Calculated properties

- SrAlIO<sub>6</sub> (P-31c): DFT-r2SCAN density ρ 4.71 g/cc, E<sub>hull</sub> (compound itself excluded from the hull) -64 meV per atom, E<sub>coh</sub> 4.59 eV per atom
- TaCo4Be3 (P4/mmm), (110) surface, no spin: DFT-r2SCAN surface energy γ 3.10 J/m2
- ScMnPt<sub>2</sub> intermetallic (P4/mmm): DFT-r2SCAN modulus of rigidity (G) 71 GPa, tensile modulus 185 GPa
- mazorite (tribasic barium phosphate): diffusion Monte Carlo on cohesion (with LDA's fixed nodes) DMC cohesive energy 5.86 eV per atom
- SiP (R3m): the RPA on formation and cohesion (on r2SCAN's orbitals) ΔE<sub>f</sub>^RPA -0.17 eV per atom, E<sub>coh</sub> (RPA) 4.08 eV per atom; vs experiment: SiP (Cmc21): formation enthalpy -15 kcal/mol, or -0.325 eV/atom
- SrPbTi<sub>2</sub>O<sub>6</sub> (strontium lead titanium oxide) (I4mm): DFT-HSE06 calculated E<sub>g</sub>^dir 3.59 eV, calculated energy gap including spin-orbit interaction 3.20 eV; vs experiment: Pb0.5Sr0.5TiO3 (alloy): optical gap 3.55 eV (film)
- Lu2BeSi (P21/m), no spin: DFT-r2SCAN modulus of rigidity (G) 60 GPa, tensile modulus 145 GPa
- FeCo<sub>5</sub>Ga<sub>2</sub> intermetallic (I4/mmm): DFT-r2SCAN total magnetic moment per atom 1.36 μB/atom
- Y2BC2 (I4/mmm), (105) surface: DFT-r2SCAN WF 2.86 eV
- Y<sub>6</sub>MoO<sub>12</sub> (yttrium molybdenum oxide) (R-3): DFT-r2SCAN density ρ 5.33 g/cc, E<sub>hull</sub> (compound itself excluded from the hull) -1 meV per atom, E<sub>coh</sub> 6.95 eV per atom
- BiInO<sub>4</sub> (bismuth indium oxide) (Cmmm): DFT-HSE06 calculated E<sub>g</sub>^dir 0.73 eV
- SrAg<sub>2</sub>GeS<sub>4</sub> (Ama2), (110) surface: DFT-r2SCAN surface energy γ 0.37 J/m2
- BaP<sub>3</sub> (barium phosphide) (P2<sub>1</sub>/c): DFT-HSE06 calculated band gap E<sub>g</sub> 2.08 eV
- dipotassium dodecahydrododecaborate (Fm-3): DFT-r2SCAN modulus of rigidity (G) 6 GPa, tensile modulus 15 GPa
- MnFe<sub>4</sub>Al<sub>3</sub> intermetallic (P4/mmm): DFT-r2SCAN heat of formation -0.14 eV per atom
- CuAuSn intermetallic (I4/mmm), (112) surface: DFT-PBEsol surface energy γ 0.85 J/m2
- La<sub>2</sub>ZnGa<sub>3</sub> intermetallic (Fmmm), (111) surface: DFT-r2SCAN WF 3.54 eV
- Hf<sub>3</sub>AlC (hafnium aluminum carbide) (Cmcm): DFT-r2SCAN density ρ 11.03 g/cc, E<sub>hull</sub> (compound itself excluded from the hull) -10 meV per atom, E<sub>coh</sub> 6.74 eV per atom, total DOS at the Fermi energy 0.48 per eV per atom
- β1-NiZn (P4/mmm): DFT-r2SCAN modulus of rigidity (G) 71 GPa, tensile modulus 186 GPa
- ordered Hf<sub>0.5</sub>Ti<sub>0.5</sub>O<sub>2</sub> (P2/c): DFT-r2SCAN modulus of rigidity (G) 67.6 GPa, tensile modulus 179 GPa
- Ta<sub>3</sub>NiB<sub>3</sub> (tantalum nickel boride) (Cmcm): DFT-r2SCAN total magnetic moment per atom 0.00 μB/atom
- InGaAlSb<sub>3</sub> (indium gallium aluminum antimonide) (Imm2): the RPA on the bulk modulus (on r2SCAN's orbitals) B<sub>RPA</sub> 53.4 GPa
- dialuminum trisulfide (R-3c): DFT-HSE06 calculated band gap E<sub>g</sub> 3.37 eV; vs experiment: Al2S3 (wurtzite): band gap 4.1 eV (298 K)
- CaMn4Al8 (I4/mmm): DFT-PBEsol modulus of rigidity (G) 84 GPa, tensile modulus 198 GPa
- β-BiI (C2/m), (10-1) surface: r2SCAN+rVV10 surface energy γ 0.19 J/m2
- VMn<sub>2</sub>NiP<sub>2</sub> (vanadium manganese nickel phosphide) (Pmc2<sub>1</sub>): PBEsol+DMFT at 600 K with a fixed double counting minimum of the magnetic-ion character at the VBM and at the CBM (DMFT, 0 if gapless or if the gap is set by a wide band) 0.00 %
- CuMnVO<sub>4</sub> (copper manganese vanadium oxide) (Cmcm): r2SCAN+U+rVV10 total magnetic moment per atom 0.00 μB/atom
- Sc<sub>2</sub>ReOs<sub>3</sub> intermetallic (P6<sub>3</sub>/mmc): DFT-r2SCAN modulus of rigidity (G) 55 GPa, tensile modulus 155 GPa
- PbCl2-type barium chlorobromide (Pnma): AFQMC on cohesion (with the RPA's size correction) AFQMC cohesive energy 4.278 eV per atom, ratio of the correlation contribution to the total cohesive energy 23 %
- CaAsP2 (P-1): derived from the RPA on formation and cohesion (on r2SCAN's orbitals) −ΔH<sub>f</sub> per unit mass (RPA) 1.421 kJ/g
- LiLa2NbO6 (P21/c): DFT-HSE06 calculated band gap E<sub>g</sub> 5.16 eV
- Y<sub>2</sub>OsGa<sub>3</sub> intermetallic (Cm), (001) surface: DFT-r2SCAN surface energy γ 1.00 J/m2